## Pd5Ag (space group C2/m), +2% biaxial strain in the (001) plane, other dimensions held
GGA-PBEsol results
near-Fermi-level density of states (DOS, window half-width ≈ 0.2 eV): 1.769 states/eV per atom
E_strained − E_unstrained: 14.79 meV/atom
mean in-plane stress (negative in compression): 7.425 GPa

## CrMoRu6 (space group No. 187)
HSE06 results
near-Fermi-level density of states (DOS, window half-width ≈ 0.2 eV): 0.854 states/eV per atom

## Ru4NiCu5 (space group No. 156)
HISS results
near-Fermi-level density of states (DOS, window half-width ≈ 0.2 eV): 0.603 states/eV per atom

## Sn2CdBi2 (space group No. 139)
r²SCAN results
near-Fermi-level density of states (DOS, window half-width ≈ 0.2 eV): 0.518 states/eV per atom

## Co4PtCu (space group No. 25)
optB88-vdW results
near-Fermi-level density of states (DOS, window half-width ≈ 0.2 eV): 0.988 states/eV per atom
degree of spin polarisation around E_F: -64.73 %
maximum local spin moment: 1.664 μB

## HfTiNbSn (space group No. 99)
r²SCAN results
near-Fermi-level density of states (DOS, window half-width ≈ 0.2 eV): 0.654 states/eV per atom
mean Fermi speed: 3.951 10⁵ m/s
G_H: 53.83 GPa
Hill Young's modulus E_H: 141.4 GPa
single-crystal elastic constant C11: 170.7 GPa
single-crystal elastic constant C12: 115.6 GPa

## HfSnS4 (space group No. 12), +3% (100) biaxial strain, out-of-plane dimension fixed
LDA results
near-Fermi-level density of states (DOS, window half-width ≈ 0.2 eV): 0.122 states/eV per atom

## Y3Se2S2 (space group C2/m)
vdW-DF results
near-Fermi-level density of states (DOS, window half-width ≈ 0.2 eV): 0.359 states/eV per atom

## NbNi2Rh3Al2 (space group P3m1), on the lattice of NbNi2Cu3Al2
GGA-PBEsol results
near-Fermi-level density of states (DOS, window half-width ≈ 0.2 eV): 0.714 states/eV per atom

## RuWO5 (space group No. 38), under biaxial strain of +1.5% in the (100) plane
HSE03 results
near-Fermi-level density of states (DOS, window half-width ≈ 0.2 eV): 0.138 states/eV per atom

## Pb2NbTaO6 (space group No. 123)
r²SCAN-L results
near-Fermi-level density of states (DOS, window half-width ≈ 0.2 eV): 0.432 states/eV per atom

## Rh3AgCu4 (space group Cm)
SOGGA results
near-Fermi-level density of states (DOS, window half-width ≈ 0.2 eV): 1.179 states/eV per atom

## MgTiZnGa (space group No. 47)
vdW-DF-C09 results
near-Fermi-level density of states (DOS, window half-width ≈ 0.2 eV): 0.448 states/eV per atom
mean Fermi speed: 4.375 10⁵ m/s
G_H: 64.57 GPa
Hill Young's modulus E_H: 157.9 GPa
Poisson's ratio from the Hill-averaged bulk and shear moduli: 0.223
polycrystalline longitudinal sound velocity: 5.770 km s⁻¹

## TiRh4Al5 (space group P4/mmm), -2.25% biaxial strain in the (001) plane, other dimensions held
MS-B86bl results
near-Fermi-level density of states (DOS, window half-width ≈ 0.2 eV): 0.309 states/eV per atom
E_strained − E_unstrained: 20.25 meV/atom
mean in-plane stress (negative in compression): -10.44 GPa

## Y3Tl (space group No. 221), under biaxial strain of +1.5% in the (111) plane
GGA-PBEsol results
near-Fermi-level density of states (DOS, window half-width ≈ 0.2 eV): 1.448 states/eV per atom
mean Fermi speed: 2.314 10⁵ m/s
E_strained − E_unstrained: 4.031 meV/atom
mean in-plane stress (negative in compression): 1.459 GPa

## infinite-layer SrCuO2 (space group No. 123), under an applied pressure of 4 GPa
OFR2 results
near-Fermi-level density of states (DOS, window half-width ≈ 0.2 eV): 0.173 states/eV per atom
mean Fermi speed: 6.911 10⁵ m/s

## TiMo2S2Se4 (space group P3m1), -3% uniaxial strain along [1-100], other dimensions held
rev-vdW-DF2 results
near-Fermi-level density of states (DOS, window half-width ≈ 0.2 eV): 0.257 states/eV per atom
E_strained − E_unstrained: 10.24 meV/atom
axial stress under uniaxial loading (tensile positive): -5.314 GPa

## NbW2Ge2Si4 (space group No. 42)
HSE06 results
near-Fermi-level density of states (DOS, window half-width ≈ 0.2 eV): 0.239 states/eV per atom

## IrCu3Al4 (space group No. 65)
r²SCAN results
near-Fermi-level density of states (DOS, window half-width ≈ 0.2 eV): 0.215 states/eV per atom

## IrCo2CuAl4 (space group No. 166)
LDA results
near-Fermi-level density of states (DOS, window half-width ≈ 0.2 eV): 0.568 states/eV per atom

## CrTe2 (space group No. 58), under biaxial strain of -0.5% in the (001) plane
GGA-PBEsol results
remark: not the ground state
near-Fermi-level density of states (DOS, window half-width ≈ 0.2 eV): 0.532 states/eV per atom
maximum local spin moment: 2.302 μB
E_strained − E_unstrained: 0.631 meV/atom
mean in-plane stress (negative in compression): -0.794 GPa

## Sc3NiZn2 (space group No. 164), cell parameters taken from Sc3PtZn2
MS-B86bl results
near-Fermi-level density of states (DOS, window half-width ≈ 0.2 eV): 0.684 states/eV per atom

## Ta3Ti2W3 (space group No. 71)
HISS results
near-Fermi-level density of states (DOS, window half-width ≈ 0.2 eV): 0.665 states/eV per atom

## ordered Mo1.5W1.5Si (space group No. 155), under biaxial strain of +1% in the (0001) plane
HSE06 results
near-Fermi-level density of states (DOS, window half-width ≈ 0.2 eV): 0.331 states/eV per atom
E_strained − E_unstrained: 4.449 meV/atom
mean in-plane stress (negative in compression): 4.797 GPa

## PbWS2Se2 (space group No. 12)
HSE06 results
near-Fermi-level density of states (DOS, window half-width ≈ 0.2 eV): 0.299 states/eV per atom

## HfFeBC (space group No. 129), +4.5% (001) biaxial strain, out-of-plane dimension fixed
r²SCAN+SOC results
remark: not the ground state
near-Fermi-level density of states (DOS, window half-width ≈ 0.2 eV): 0.361 states/eV per atom
maximum local spin moment: 1.776 μB
highest atom-resolved orbital moment m_L in absolute value: 0.040 μB

## Ag3Cu4 (space group No. 139), under biaxial strain of -3% in the (001) plane
r²SCAN results
near-Fermi-level density of states (DOS, window half-width ≈ 0.2 eV): 0.282 states/eV per atom
E_strained − E_unstrained: 2.683 meV/atom
mean in-plane stress (negative in compression): -0.708 GPa

## W3Ta2TiAl2 (space group Pm)
GGA-PBEsol results
near-Fermi-level density of states (DOS, window half-width ≈ 0.2 eV): 1.069 states/eV per atom

## Ba2RhPdSn4 (space group No. 38), under biaxial strain of +1.5% in the (100) plane
GGA-PBEsol results
remark: doubtful: the k-mesh, or the interpolation on it, may be too coarse
near-Fermi-level density of states (DOS, window half-width ≈ 0.2 eV): 0.457 states/eV per atom

## Ge2SnC2 (space group No. 12)
LDA results
remark: doubtful: the k-mesh, or the interpolation on it, may be too coarse
near-Fermi-level density of states (DOS, window half-width ≈ 0.2 eV): 0.244 states/eV per atom

## Ca2Au5Al2 (space group P4/mmm), +1% biaxial strain in the (100) plane, other dimensions held
MS2 results
remark: doubtful
near-Fermi-level density of states (DOS, window half-width ≈ 0.2 eV): 0.426 states/eV per atom

## Hf2Nb2WC5 (space group No. 160)
rev-vdW-DF2 results
near-Fermi-level density of states (DOS, window half-width ≈ 0.2 eV): 0.269 states/eV per atom